| Crystal | Symmetry | Case | Functional | Remark | Defect formation enthalpy ΔHf [eV] |
|---|---|---|---|---|---|
| ZnLa2Ca | No. 71 | neutral calcium monovacancy (V_{Ca}), vs. pure elements, 36 atoms/cell | HSE06 hybrid DFT | doubtful: it includes the strain energy of another functional's geometry | 1.14 |